First-principles data

Ge(SiH3)3-SiH3 (solvent: water) (before reaction begins at the bond denoted by the dash) was studied in ωB97M-V/SMD//B3LYP-D4, where its Ge-Si WBO (bond to leaving group) equals 0.98, its q_IAO(central Ge) equals -0.31 e, its IAO partial charge of the leaving silicon atom equals 0.46 e, its HOMO level equals -9.599 eV and its LUMO energy (may be a diffuse state) equals 0.896 eV. Within DFT-LDA, ZrO2 (polar orthorhombic Pca2₁) doped with In on 6.25% of the cation sublattice and charge-balanced by vacancies on 1.56% of O sites (film orientation (111), +2% biaxial strain, Zr30In2O63 simulation cell, one quasi-random structure) (remark: not checked against measurements) is found to have a ⟨ε^S⟩, static relative permittivity of 27.3, a κ along the surface normal of the film (static, fixed strain) of 26.1, a one third of the trace of the optical dielectric tensor of 5.43, a static dielectric tensor component ε_11 at fixed strain, with 1 along the long axis a of 22.1, a static dielectric constant along b at fixed strain of 28.7 and a κ along the polar axis c (static, fixed strain) of 31.0. Within RPBE on rescaled r2SCAN geometries, O trapped at a vacancy of Mo in Mo3Si in Pm-3n (remark: not checked against measurements) is found to have a log₁₀ c_v for 50% O trapping at 100 °C (c_v in vacancies per host atom) of -28.3, a log₁₀ c_v for 50% O trapping at 400 °C (c_v in vacancies per host atom) of -16.0 and a log₁₀ c_v for 50% O trapping at 800 °C (c_v in vacancies per host atom) of -10.3. An oxygen divacancy (VO–VO) in hexagonal La2O3 (charge +1, spin 1/2, on the O site with 6 La at a mean 2.73 Å and the O site with 4 La at a mean 2.39 Å, about Cs symmetry, nucleus: La with 6 O at 2.35 to 2.71 Å, with the most spin) was studied in DD-PBE0 on HSE06 geometries, where its Voronoi atomic spin population ρ equals 0.166 electrons.